Computed values

formula	space group	case	functional	remark	result
LaHfP2 (lanthanum hafnium phosphide)	R-3m, no. 166	point defect Hf_La^×, 28-site supercell, all Δμ = 0 relative to the elemental phases	MS-PBEl	doubtful: it includes the strain energy of another functional's geometry	formation enthalpy 1.79 eV
Hf-Rh-Co-Ga compound HfRhCoGa	F-43m, no. 216	(110) surface plane, film thickness 6.5 Å	PBEsol	-	total magnetic moment per atom 0.00 Bohr magnetons per atom
CoNi3	R-3m	(10-10) surface, 5.6 Å film	HSE06	-	computed bandgap energy 0.00 eV
In5N3As2	R-3m, no. 166	(11-20) surface plane, film thickness 3.5 Å	HSE12s	-	computed E_g^dir 1.162 eV